Computed values

Formula & Space group & Case & Method & Electronic DOS in a window of about ±0.4 eV centered on the Fermi energy [states/eV per atom] \\
\hline
MgRh$_{4}$ZnGa$_{2}$ & P4/mmm & 100% unlike-species pairs, P4/mmm ordering & r2SCAN & 0.284 \\